Calculated properties

TeZn, substitutional Cl impurity at the Te site (ClTe), total spin moment of 1 μB in the 0 charge state and 0 μB in the -1 charge state by DD-r2SCAN (remark: one charge is never the lowest (negative U)) → transition level above valence band (0/-1) 1.33 eV, transition level below conduction band (0/-1) 1.16 eV
monoclinic ZrO2 (P21/c), Cd on Zr's site, charge -1, spin 1/2, about C1 symmetry, nucleus: Zr with 7 O at 2.10 to 2.17 Å, 2.1 Å from the atom with the most spin by DD-PBE0 on HSE06 geometries (remark: this charge is never the stable one; the isotropic part is numerically unsure by about 3 MHz; the isotropic part lacks core polarization) → isotropic ⁹¹Zr hyperfine coupling a 12.3 MHz